1. an extra Br atom in amorphous TaN, mean over cells, without zero-point energy: PBEsol on rescaled r2SCAN geometries (remark: not checked against measurements; a site's energy may be too low, if the glass itself settled; a most stable site has a host atom moved to another place, and a lower one may have been missed; a cell of the glass isn't fully settled; a learned potential made the glass) solution energy at the most stable site (per atom, from Br2 gas) -0.08 eV
2. the transition state in the aqueous oxidation of the Ge-Si bond of GeH2(SiH3)-SiH3 (a cluster model of SiGe) by H2O2, no further explicit waters, etchant at 1 mol/L, one-step oxidation; at this point: Ge-O forms, Si-O forms, Ge-Si breaks and O-O breaks: B3LYP-D4/C-PCM Ge-Si distance (bond to the leaving group) 2.407 Å, magnitude of the imaginary frequency 118 cm-1, Ge-O distance (forming bond) 2.892 Å, angle between the forming bond and the bond to the leaving group 48 degrees
3. porous carbon-doped oxide (SiCOH) with a methyl-to-silicon ratio of 2:3 (Si27C18O45H54 supercell), reaction Si-CH3 + HBr → Si-Br + CH4 of one molecule with one Si-CH3 bond, a single 1.84 Å bond, picked for its low TS energy, between the attacked Si (bound to 3 O, 1 C) and the leaving C (bound to 3 H, 1 Si, angles to the bond 111°, 111°, 112°): rev-vdW-DF2 on r2SCAN+rVV10 geometries (remark: the same calculation in r2SCAN+rVV10 missed its lab check on reaction energies; the glass is a bond-switching model) reaction energy (from the free gas and the empty glass, with the by-product removed to the gas, negative if favourable) -0.98 eV
4. ordered Hf0.5Zr0.5O2 in Pc, #7, Hf-site Y paired with O-site N (Y_Hf–N_O), polar orthorhombic phase, Hf and Zr in alternate (001) planes, charge +3, at a 3-fold site of O, C1 symmetry, local vibrational mode: the highest of 2: HSE06 at r2SCAN's lattice (remark: its lab check passed, but had no case like this) harmonic wavenumber 1220 cm-1
5. reaction Si3H8* → SiH3SiH2* + SiH3* on Ni-terminated δ-Ni2Si(100) (axes b < a < c) precovered with 2.9 PF3 per nm², supercell area of 1.05 nm²: harmonic transition-state theory on optB88-vdW//rev-vdW-DF2 (remark: the same calculation in rev-vdW-DF2 missed its lab check on clean surfaces' barriers; the layer rearranges into a higher form than its reference, and a lower one may exist; an adsorbate has partly split; it may split as it lands; the barrier may be too low, as DFT didn't follow the whole path) log10 of the forward rate constant in s⁻¹ (200 °C) 9.5, log10 of the forward rate constant in s⁻¹ (300 °C) 10.0, log10 of the forward rate constant in s⁻¹ (400 °C) 10.4
6. gaseous BCpMe2, name: (cyclopentadienyl)dimethylborane: binary-encounter-Bethe (BEB) theory on G0W0 levels//ωB97X-D3(BJ) (remark: not checked against measurements) electron-impact ionization rate coefficient (Maxwellian electrons, kT = 2 eV) 6.4e-16 m³/s, electron-impact ionization rate coefficient (Maxwellian electrons, kT = 3 eV) 4.7e-15 m³/s, electron-impact ionization rate coefficient (Maxwellian electrons, kT = 5 eV) 2.9e-14 m³/s, electron-impact ionization rate coefficient (Maxwellian electrons, kT = 10 eV) 1.5e-13 m³/s
7. antipolar orthorhombic Pbca Hf0.5Zr0.5O2 with cation fractions of 6.25% lanthanum and 6.25% tantalum, polar-phase (001) in-plane lattice, ε∥ = +2%, this phase in its lowest-energy epitaxial orientation, single quasirandom Hf14Zr14La2Ta2O64 supercell: HSE06 on r2SCAN+rVV10 geometries (remark: not checked against measurements) highest filled level relative to the polar Pca21 film's (aligned at the anions) 0.05 eV, lowest empty level relative to the polar Pca21 film's (aligned at the anions) -0.18 eV
8. indium gallium oxide (amorphous, 1 In per 5 Ga), Ga atom (bonded to 4 O; 3.84 Å from the defect) at an O vacancy holding one H (charge -1; as H on metal; the missing O was bonded to 3 Ga; nearest metals Ga at 2.0 Å, Ga at 2.2 Å, Ga at 2.2 Å, Ga at 3.4 Å and In at 3.5 Å): r2SCAN (remark: such values missed their lab check; a learned potential made the glass; it may ionize in a larger cell; metals trap two of the electrons, and in HSE06 such forms are almost never as stable as charge +1; the sign means little, as η is near 1) quadrupole coupling C_Q of ⁷¹Ga 13.9 MHz, field-gradient asymmetry η 0.99
9. a shorted capacitor of polar (Pca21) Hf0.5Zr0.5O2 (001) between W(110) electrodes, 8 cation planes thick, ordered alloy, bcc W strained to fit the film, abrupt single-domain model, polarization counted from cubic fluorite, with Nb in place of the metal of the electrode's first plane at its top interface: PBEsol on r2SCAN+rVV10 geometries (remark: not checked against measurements; such voltages were far off in lab checks, mostly with the wrong sign) built-in voltage (top electron barrier minus bottom, at zero displacement field) -0.46 V
10. cyclo[CH(SiH3)CHCHCHCH] on the Ni/Si-terminated NiSi (010) facet (axis convention b < a < c): detailed balance with unit sticking on optB88-vdW//rev-vdW-DF2 (remark: the same calculation in rev-vdW-DF2 missed its lab check on binding energies) log10 of the desorption rate constant in s⁻¹ (200 °C) -5.9, log10 of the desorption rate constant in s⁻¹ (300 °C) -1.3, log10 of the desorption rate constant in s⁻¹ (400 °C) 1.9
11. alpha-quartz silica, Si-site Tc (Tc_Si), charge -1, spin 2, about C2 symmetry, nucleus: O with 2 Si at 1.60 to 1.62 Å, 3.54 Å from the atom with the most spin, mean of 2 alike: r2SCAN on HSE06 geometries (remark: in a test radical the isotropic part was over 25% off the all-electron value) isotropic ¹⁷O hyperfine coupling a -0.58 MHz, axial ¹⁷O hyperfine coupling b (A∥ = a + 2b) -0.22 MHz
12. clean (001) face of TiSi2 in the C54 structure, surface Ti atom (bonded to 8 Si, and to N of the adsorbate; 0.1 Å above the adsorbate-free surface's top heavy atom) beside intact adsorbed MeNH2, 0.64 nm⁻² coverage: r2SCAN ΔSCF on r2SCAN+rVV10 geometries (remark: its lab check passed, but had no case like this; the thin slab distorts; the surface is metastable, as it has a lower form; its calibration, in a metal, may not carry over) core-level Ti 2p3/2 binding energy (from the Fermi level, calibrated to one measured line) 454.02 eV
13. a-InGaZnO4 functionalized with OH at 6.9 groups/nm², surface Ga atom (bonded to 4 O, and to O of the adsorbate; 1.1 Å below the adsorbate-free surface's top heavy atom) beside the adsorbed product of the step O-TiCl3* + H2O → O-TiCl2(OH)* + HCl (earlier: TiCl4 binds at O-H and loses Cl as HCl), 0.86 nm⁻² coverage: r2SCAN ΔSCF on r2SCAN+rVV10 geometries (remark: its lab check passed, but had no case like this; one small patch, and a learned potential made the glass; the surface is metastable, as it has a lower form; the product may have lower forms) core-level Ga 2p3/2 binding-energy shift (relative to the substrate's own line) 0.40 eV, initial-state part of the Ga 2p3/2 shift (relative to the substrate's own line) -0.06 eV, final-state (screening) part of the Ga 2p3/2 shift (relative to the substrate's own line) 0.46 eV
14. clean Ag(111), ordered monolayer of the sulfonic acid C10H5F17O3S (R-SO3H → RSO3* + ½ H2, R = 1H,1H,2H,2H-perfluorodecyl), areal density 2.78 nm⁻², 1-molecule supercell: rev-vdW-DF2 (remark: this kind of calculation missed its lab check) monolayer thickness (from the uncoated surface's top atom to the molecules', not counting H) 13.2 Å
15. H2O2* → 2 OH* on Cl-precovered Rh(111) (6.0 Cl/nm²), supercell area of 1.01 nm²: optB88-vdW//rev-vdW-DF2 (remark: not checked against measurements; an adsorbed state may be short-lived) reaction energy (each species adsorbed separately) -2.18 eV
16. otherwise H-covered Si(001)-2×1, band of the antisymmetric Ge-H stretch of GeH3 bonded to Sn (2 modes per cell) at the reacting site after the step Ge2H6(g) → GeH3* + GeH3* (at the two atoms of one dimer (bare Si and bare Sn)), 2.4 nm² cell: rev-vdW-DF2 (remark: not checked against measurements; the product may have lower forms) infrared intensity (per cell, field normal to the surface) 12 km/mol
17. a shorted capacitor of wurtzite AlN (0001) between W(110) electrodes, 8 cation planes thick, bcc W strained to fit the film, abrupt single-domain model, polarized from bottom to top, with one N vacancy in the layer of cation plane 4 from the bottom, one per 42 Å², neutral cell: RPBE on r2SCAN+rVV10 geometries (remark: not checked against measurements) vacancy formation energy (relative to N2 at 0 K, uncorrected) 4.85 eV
18. quartz-type germanium dioxide, Ge-site Si paired with O-site F (Si_Ge–F_O), charge +1, atom: F with 1 Si at 1.59 Å, part of the defect: r2SCAN ΔSCF (remark: such values missed their lab check, which had only other elements) core-level F 1s binding-energy shift (relative to F on O's site at charge +1) -1.38 eV, initial-state part of the F 1s shift (relative to F on O's site at charge +1) -2.27 eV, final-state (screening) part of the F 1s shift (relative to F on O's site at charge +1) 0.89 eV
19. ZrCl4* + AlH3* → AlH3Cl* + ZrCl3* on the Al-terminated D023 ZrAl3(110) surface: optB88-vdW//rev-vdW-DF2 (remark: the same calculation in rev-vdW-DF2 missed its lab check) activation barrier from the separately adsorbed reactants 1.24 eV
20. o-hafnium oxide in Pca2_1, #29, Hf-site Y paired with Hf-site La (Y_Hf–La_Hf), charge -1, spin 1/2, about C1 symmetry, nucleus: O with 1 Hf at 2.06 Å, 1 O at 2.12 Å, 1 Y at 2.23 Å and 1 La at 2.29 Å, with the most spin: r2SCAN on HSE06 geometries (remark: this charge is never the stable one; the electron may be partly the host's own) quadrupole coupling eQVzz/h of ¹⁷O -8.60 MHz, net spin on the atom (in its Voronoi cell) 0.514 electrons
21. indium zinc oxide (amorphous, 1 In per 2 Zn), In atom (bonded to 6 O; 3.20 Å from the defect) at an O vacancy with one H 2.9 Å away (charge -1; as H on metal; the missing O was bonded to 4 Zn; the metals nearest to the vacant site are Zn at 1.5 Å, Zn at 1.6 Å, Zn at 1.8 Å, Zn at 2.3 Å and Zn at 3.2 Å): r2SCAN (remark: such values missed their lab check, which had only other elements; a learned potential made the glass; it may ionize in a larger cell; metals trap two of the electrons, and in HSE06 such forms are almost never as stable as charge +1) quadrupole coupling C_Q of ¹¹⁵In 152 MHz, field-gradient asymmetry η 0.41
22. hexagonal La2O3(0001) dosed from the pristine state to 7.5 adsorbed HCl per nm², 1.20 nm² supercell: r2SCAN+rVV10 (remark: a rebuilt layer, which a real surface needn't reach) mean Bader charge (added H bonded to 1 O) 0.57 e, mean H-O bond length (added H bonded to 1 O) 0.972 Å
23. a layer of atomic N on the stepped Mo(321) surface, 10.8 N atoms/nm²: BEEF-vdW on rescaled rev-vdW-DF2 geometries (remark: the same calculation in rev-vdW-DF2 missed its lab check on pure metals) mean adsorption energy per N atom (N taken from gaseous NH3 minus 3/2 H2, negative if exothermic) -0.55 eV
24. gas-phase protolysis Pt(CH3)CpCl2 + HCl → PtCpCl3 + CH4: PBE0-D3(BJ)//ωB97X-D3(BJ) (remark: the same calculation in ωB97M-V missed its lab check on activation energies) activation enthalpy at 298 K (from separated reactants, singlet path) 155.5 kJ/mol
25. gaseous ScCl2(SMe), name: dichloro(methanethiolato)scandium: G0W0@ωB97X-D3(BJ)//ωB97X-D3(BJ) (remark: not checked against measurements) binding energy of occupied level 1 (counted from the highest, with levels of like energy grouped) 9.7 eV, binding energy of occupied level 2 (counted from the highest, with levels of like energy grouped) 10.3 eV, binding energy of occupied level 3 (counted from the highest, with levels of like energy grouped) 11.7 eV, binding energy of occupied level 4 (counted from the highest, with levels of like energy grouped) 12.1 eV, binding energy of occupied level 5 (counted from the highest, with levels of like energy grouped) 12.5 eV, binding energy of occupied level 6 (counted from the highest, with levels of like energy grouped) 12.9 eV
26. gallium zinc oxide (amorphous, 1 Ga per 2 Zn), O atom (neighbours Ga at 1.87 Å (which has 4 O), Zn at 1.89 Å (4 O), Zn at 2.02 Å (4 O)), lower-energy rearrangement of defect-free quenched sample 4, with a broadening of 1 eV, photon energies calibrated to the peak measured for ZnO: r2SCAN with a full core hole (remark: not checked against measurements; a learned potential made the glass) peak cross-section of the O K-edge absorption (1st of 3 peaks) 1.29 Mb, peak cross-section of the O K-edge absorption (2nd of 3 peaks) 0.58 Mb, peak cross-section of the O K-edge absorption (3rd of 3 peaks) 0.49 Mb
27. hafnium nitride in Fm-3m, #225, P hopping between interstitial positions, stable configuration: substitutional P on the N sublattice plus the ejected N atom: PBEsol + harmonic transition-state theory on rescaled r2SCAN geometries and vibrations (remark: not checked against measurements; the small cell strains the interstitial, raising its energy; the small cell strains the saddle, raising its energy; most of the impurity would be trapped at vacancies, so a measured diffusivity would be lower) log10 of the diffusivity in m²/s (100 °C) -46.7, log10 of the diffusivity in m²/s (400 °C) -28.7, log10 of the diffusivity in m²/s (800 °C) -20.4, activation energy of diffusion (Arrhenius slope at 400 °C) 2.98 eV, log10 of the diffusion prefactor D0 in m²/s (400 °C) -6.4
28. amorphous mixed oxide of indium, gallium and zinc in the atomic proportions 2:1:3, Ga atom (bonded to 4 O; to 5 O without the defect; 2.48 Å from the defect) at an O vacancy (charge +2; the missing O was bonded to 2 Ga and 1 Zn; nearest metals Ga at 1.4 Å, Zn at 2.2 Å, Ga at 2.5 Å, Zn at 2.7 Å and Zn at 2.8 Å): LAK on r2SCAN geometries (remark: such values missed their lab check; a learned potential made the glass; includes a lasting rearrangement of the glass) quadrupole coupling C_Q of ⁷¹Ga 18.5 MHz
29. 4H-silicon carbide, interstitial Pt (Pt_i), 4H polytype, charge +1, spin 1/2, about C1 symmetry, nucleus: C with 4 Si at 1.84 to 2.04 Å and 1 Pt at 2.18 Å, 3.38 Å from the atom with the most spin: HSE06 principal ¹³C hyperfine value (smallest in size) -2.65 MHz, principal ¹³C hyperfine value (middle in size) -3.23 MHz, principal ¹³C hyperfine value (largest in size) 13.0 MHz, core-polarization part of the isotropic ¹³C hyperfine coupling -5.69 MHz
30. zinc-blende Ge0.5Si0.5, interstitial Au (Au_i): r2SCAN with HSE06 band edges (remark: a lower state may be missing; unreliable, as a larger cell changes the relaxation energy greatly) relaxation energy (hole capture at charge 0) 0.21 eV
31. zinc-blende ZnSe in F-43m, #216, Zn vacancy paired with Zn-site Al (V_Zn–Al_Zn), charge state -1, Cs symmetry: PBEsol at r2SCAN's lattice mean distance from Al to 4 Se neighbours (for the defect's Al, 64-site cell, one k-point) 2.429 Å
32. gaseous Cu(hfac)(vtms), name: (hexafluoroacetylacetonato)(vinyltrimethylsilane)copper: binary-encounter-Bethe (BEB) theory on G0W0 levels//ωB97X-D3(BJ) (remark: not checked against measurements) total electron-impact ionization cross section at 70 eV 36.9 Å², total electron-impact ionization cross section at 100 eV 38.1 Å², total electron-impact ionization cross section at 200 eV 33.3 Å², total electron-impact ionization cross section at 500 eV 21.3 Å², total electron-impact ionization cross section at 1000 eV 13.4 Å²